DFT results

formula, system, method, remark, result
single Ga atom adsorbed on monolayer 1T-ZrS2, -, PBEsol, the same calculation in r2SCAN+rVV10 missed its lab check on barriers, minimum activation energy for surface diffusion by hopping 0.193 eV
an extra Ir atom in amorphous SiO2 with one OH group to six Si, "charge +1, Fermi level at mid-gap, mean over cells' lowest sites", r2SCAN+rVV10 on r2SCAN geometries, not checked against measurements; the glass is a bond-switching model; the glass settled further in some cells, solution energy with respect to elemental bulk Ir 4.78 eV; solution energy relative to a free Ir atom -2.80 eV